Computed values

YPd2O4 (I4_1/a) was studied in DFT-r2SCAN, where its formation energy equals -1.8 eV per atom.
ordered NiGe0.25Si0.75 (P2_1/m) was studied in DFT-r2SCAN, where its volume equals 12 Å³ per atom.
Pbam PbZrO3(001) on F-43m GaSb(100) was studied in r²SCAN+rVV10 with HSE06 band edges, where its valence offset (film less substrate) equals -2.52 eV and its conduction offset (film less substrate) equals 0.395 eV.
Within DFT-r2SCAN, Er2RuIr (Fm-3m) is found to have a volume of 19 Å³ per atom.
a CsK2YNb2O8(01-12) slab (P3m1) was studied in DFT-r2SCAN (remark: perhaps lowered by a distortion), where its surface energy equals 0.6 J/m².
a Zr(0001)/BAs(111)A junction, lattice match 3 was studied in r²SCAN+rVV10, where its shortest distance across equals 2.30 Å and its interface dipole equals 0.671 eV.
the WN(10-12)/tetragonal ZrO2(001) interface was studied in r²SCAN+rVV10 with HSE06 band edges (remark: this method failed a lab check: a barrier's change between two metals on one substrate), where its electron barrier equals 0.941 eV and its hole barrier equals 4.75 eV.
the PdIn/AlGaAs2(110) contact was studied in DFT-r2SCAN, where its interface energy equals 0.884 J/m².
Within r²SCAN+rVV10 with HSE06 band edges, a SnO(001)/DyCl3(001) junction (remark: 4f levels left out) is found to have a valence offset (film less substrate) of 4.36 eV and a conduction offset (film less substrate) of -0.178 eV.
Zn8TeSe2S5 (I-4) was studied in DFT-r2SCAN, where its strain at the best simple match to GaAs(001) that keeps its symmetry equals 2.0 %.
Within r²SCAN+rVV10, P-6m2 NbN(10-10) on Pm-3m KTaO3(100) is found to have a shortest distance across of 1.89 Å and an interface dipole of 3.54 eV.
Within r²SCAN+rVV10, a tetragonal ZrO2(001)/TbN(100) junction is found to have a work of separation of 1.51 J/m², a shortest distance across of 2.24 Å and an interface dipole of 1.76 eV.
the ScSi/BP(001) contact was studied in r²SCAN with HSE06 band edges (remark: this method failed a lab check: a barrier's change between two contacts on one III–V crystal; this method failed a lab check: a barrier's change between two nitrides or other such compounds on Si or Ge), where its electron barrier equals 0.725 eV and its hole barrier equals 1.22 eV.
a RuAl(110)/Fe(110) junction, lattice match 2 was studied in r²SCAN+rVV10, where its work of separation equals 4.76 J/m², its shortest distance across equals 2.37 Å and its contact potential equals -0.206 eV.
a bilayer with PdS2 on top of HfS2 was studied in r²SCAN+rVV10 with HSE06 band edges, where its electron barrier from the lower sheet into the upper equals 0.844 eV.
In3ClF2 (R3) was studied in DFT-HSE06, where its computed band gap equals 2.1 eV.
Within r²SCAN+rVV10, a Pt(100)/BaAl2Te4(100) junction is found to have a shortest distance across of 2.40 Å and an interface dipole of 1.13 eV.
Within r²SCAN+rVV10 with HSE06 band edges, a CaF2(110)/LaTaO4(100) junction is found to have a valence offset (film less substrate) of -2.48 eV and a conduction offset (film less substrate) of 2.02 eV.
Within r²SCAN+rVV10, Pnma GeSe(001) on F-43m HfPdSn(110) is found to have a work of separation of 1.66 J/m², a shortest distance across of 2.48 Å and an interface dipole of 0.0291 eV.
a NaAlF4(010)/Ca2GeO4(010) junction was studied in r²SCAN+rVV10 with HSE06 band edges, where its valence offset (film less substrate) equals -2.56 eV and its conduction offset (film less substrate) equals 1.28 eV.
Within r²SCAN+rVV10, a WSe2(0001)/Se(10-10) junction is found to have a work of separation of 0.258 J/m², a shortest distance across of 3.34 Å and an interface dipole of 0.0165 eV.
Within r²SCAN+rVV10, a MgS(100)/MgSc2S4(100) junction, lattice match 3 is found to have a work of separation of 0.389 J/m², a shortest distance across of 2.47 Å and an interface dipole of -1.02 eV.
Within DFT-r2SCAN, zincblende MgS is found to have a density of 2.06 g/cm³, an energy above competing phases of 31 meV/atom and a cohesive energy of 3.98 eV/atom. When MgS (Fm-3m) is measured, the cohesive energy is 4 eV per atom (from formation heats). When MgS (cubic, Fm-3m) is measured, the density is 2.68 g/cm³ (298 K).
Cu(001)/Ca-terminated CaSnO3(010) (orthorhombic perovskite structure) was studied in r²SCAN+rVV10, where its spacing equals 2.21 Å.
a NaF(100)/OsAl2(001) junction was studied in r²SCAN+rVV10 with HSE06 band edges, where its valence offset (film less substrate) equals -8.51 eV and its conduction offset (film less substrate) equals -0.706 eV.
a TmAu(110)/BaSnO3(110) junction was studied in r²SCAN+rVV10, where its shortest distance across equals 2.03 Å and its interface dipole equals -0.940 eV.
Within r²SCAN+rVV10 with HSE06 band edges, MoO3 on InSe (remark: unreliable, as it has next to no gap; this method failed a lab check: barrier for holes) is found to have a hole barrier from the lower sheet into the upper of 2.41 eV.
single-layer α-In2Se3 (tetrahedral In down) on a Nb2CS2 electrode was studied in r²SCAN+rVV10 with HSE06 band edges (remark: this method failed a lab check: a barrier's change between two contacts, against spectra), where its electron barrier equals 1.31 eV and its hole barrier equals 0.224 eV.
Within r²SCAN with HSE06 band edges, the Pb/InAs(110) contact (remark: this method failed a lab check: a barrier's change between two contacts on one III–V crystal; this method failed a lab check: a barrier's change between two nitrides or other such compounds on Si or Ge) is found to have an electron barrier of -0.198 eV and a hole barrier of 0.447 eV.
P42/mnm TaO2(100) on P63/mmc Cd(0001) was studied in r²SCAN+rVV10, where its work of separation equals 0.422 J/m², its shortest distance across equals 2.45 Å and its contact potential equals 0.432 eV.
Within r²SCAN+rVV10 with HSE06 band edges, P6/mmm LaZn5(10-10) on Fd-3m Ge(110) (remark: this method failed a lab check: a barrier's change between two metals on one substrate) is found to have an electron barrier of 0.665 eV and a hole barrier of 0.00590 eV.
Within HSE06 + SOC, the In0.25Ga0.75As0.75Sb0.25/Al0.5625Ga0.4375As0.25Sb0.75 heterojunction on a (001) InP substrate is found to have an electron barrier from the first layer into the second of 0.764 eV, a hole barrier from the first layer into the second of -0.108 eV, a computed first layer's gap of 0.534 eV and a computed second layer's gap of 1.19 eV.